First-principles data

crystal & space group & system & functional & remark & result & experiment \\
\hline
orthorhombic TiMoSi$_4$ & F222, orthorhombic & - & r²SCAN & - & D$_{calc}$ 5.192 g cm⁻³; average nearest-neighbor distance 2.503 Å; cell parameter a 4.663 Å; lattice constant b 8.250 Å; c 8.519 Å; mean distance d$_{avg}$ of the 10 nearest atoms from the Mo site 2.656 Å & - \\
Ni2Co3Pd & P-6m2 & -1% biaxial strain in the (11-20) plane & r²SCAN & - & (11$\bar{2}$0) out-of-plane strain 1.074 % & - \\
rhombohedral KMg$_4$Sb$_3$ & R$\bar{3}$m, rhombohedral & biaxial ε$_∥$ = +1%, (0001) plane & r²SCAN & - & minimum optical phonon frequency ω$_{min}$ at the Γ point (imaginary modes negative) 50.12 cm^-1 & - \\
monoclinic ordered K$_{0.5}$Na$_{0.5}$TlI$_2$ & P2/m, monoclinic & [100] axis strained uniaxially by -3% & r²SCAN & - & calculated lowest direct bandgap 3.298 eV & - \\
rhombohedral copper & R$\bar{3}$m, rhombohedral & - & EAM (force field) & - & energy relative to fcc 5.23 meV/atom & - \\
monoclinic MgHfSiO$_5$ & Cc, monoclinic & at the lattice parameters of MgTiSiO$_5$ & PBEsol & without LO-TO splitting & highest-frequency Γ mode without LO–TO splitting 1032 cm^-1 & - \\
zinc-blende BeSe & F-43m & +0.8% biaxial strain in the (110) plane & DD-RSH-CAM & - & calculated band gap 3.89 eV & unstrained BeSe (F-43m): band gap 4.2 eV \\
Nb3MoCo2 & Fmm2 & - & PET-OMat-S (machine-learned potential) & without LO-TO splitting & highest-frequency Γ mode without LO–TO splitting 304 cm^-1 & - \\
rhombohedral dizirconium carbide & R$\bar{3}$m, rhombohedral & - & LDA & - & V/N 16.3 Å^3/atom & - \\
tetragonal TiRuNiAl & P4mm, tetragonal & - & MACE-MPA-0 (machine-learned potential) & - & E$_f$ -0.65 eV atom⁻¹ & - \\
SnF3 & C2/m & - & LDA & - & V/N 12.3 Å^3/atom & - \\
tetragonal ordered SnS$_{0.4}$Se$_{0.6}$ & I4/mmm, tetragonal & - & PBEsol & - & E$_f$ -0.45 eV atom⁻¹ & - \\